DFT results

According to strained cells' stresses (r2SCAN+rVV10), LiZr2RhIrCuSn2 (R3m) has a longitudinal elastic modulus (AMSET input) of 227 GPa.
According to strained cells' stresses (r2SCAN), Rb2Zn3Sn2Sb6 (I-43m) (temperature: 600, bands: hse06, carriers: holes, doping: 19) has a longitudinal elastic modulus (AMSET input) of 72 GPa.
According to strained cells' stresses (r2SCAN), RbCu2TaTe4 (Pma2) (temperature: 300, bands: hse06, carriers: electrons, doping: 19) has a longitudinal elastic modulus (AMSET input) of 30 GPa.
At the strained cells' stresses (r2SCAN+rVV10) level, Rb2Na2Sn2Sb2BrCl (P-3m1) shows a longitudinal elastic modulus (AMSET input) of 44 GPa.
According to strained cells' stresses (r2SCAN), InGa12AlN14 (Pmm2) (temperature: 300, bands: hse06, carriers: holes, doping: 19) has a longitudinal elastic modulus (AMSET input) of 336 GPa.
At the strained cells' stresses (r2SCAN+rVV10) level, NaSb5Te8 (P2/m) (temperature: 600, bands: hse06, carriers: holes, doping: 19) shows a longitudinal elastic modulus (AMSET input) of 50 GPa.
At the strained cells' stresses (r2SCAN) level, Bi6UO12 (R-3) (temperature: 900, bands: hse06, carriers: electrons, doping: 19) shows a longitudinal elastic modulus (AMSET input) of 93 GPa.
According to strained cells' stresses (r2SCAN), Cu2BeSiSe4 (I-42m) has a longitudinal elastic modulus (AMSET input) of 125 GPa.